Computed values

HSE predicts that the (100) surface of MgY2Ga2 [P4/mbm] (11.0 Å thick film) (remark: doubtful: it includes the strain energy of another functional's geometry) has a surface formation energy of 1.40 J m-2.